DFT results

## Ti<sub>3</sub>W<sub>4</sub>C<sub>7</sub> [R-3m], spin-orbit: if heavy
Ziman's formula (on r2SCAN's electron-phonon coupling, with PBEsol's spin-orbit correction) results
phonon-limited (1/ρ)(dρ/dT) at room temperature: 0.498 % per K